Nb2CuCS2 (space group P3m1), (11-20) surface, 6.6 Å film
functional: DFT-HSE06
remark: doubtful: it includes the strain energy of another functional's geometry
surface energy: 1.37 J/m2

ordered PbS₀.₂Se₀.₈ (space group I4/m), (001) face, film 12.1 angstroms in thickness
functional: PET-OMat-S (machine-learned potential)
surface energy: 0.13 J/m2

AuCu₂SiS₄ (space group I4̄2m), (100) face, film 13.4 angstroms in thickness
functional: DFT-PBEsol
surface energy: 0.55 J/m2

InAl₃BAs₅ (space group R3m), (112̄0) face, film 7.9 angstroms in thickness
functional: DFT (LDA)
remark: doubtful: it includes the strain energy of another functional's geometry
surface energy: 0.64 J/m2

V₄MoMn₅ (space group P4/mmm), (110) face, film 8.1 angstroms in thickness
functional: DFT-PBEsol
surface energy: 3.33 J/m2

LaCoGe₂ (space group Cmcm), (001) face, film 6.3 angstroms in thickness
functional: PET-OMat-S (machine-learned potential)
surface energy: 1.07 J/m2

Ni₃AuSb₈ (space group R3̄), (0001) face, film 10.9 angstroms in thickness
functional: DFT-HSE06
remark: doubtful: it includes the strain energy of another functional's geometry
surface energy: 1.09 J/m2

Ca₂ZnNAs (space group P2₁/m), (100) face, film 19.0 angstroms in thickness
functional: SevenNet-0 (machine-learned potential)
surface energy: 0.56 J/m2

Ag3Zn3Ga2 (space group C2/m), (010) surface, 8.5 Å film
functional: DFT-r2SCAN
surface energy: 0.87 J/m2

MgPt₅Pd₂ (space group I4/mmm), (100) face, film 9.7 angstroms in thickness
functional: DFT-r2SCAN
surface energy: 2.01 J/m2

In5N2PAs2 (space group Imm2), (100) surface, 5.9 Å film
functional: SevenNet-0 (machine-learned potential)
surface energy: 0.49 J/m2

Ti₃Al₇ (space group C2/m), (110) face, film 7.5 angstroms in thickness
functional: MACE-MPA-0 (machine-learned potential)
surface energy: 1.68 J/m2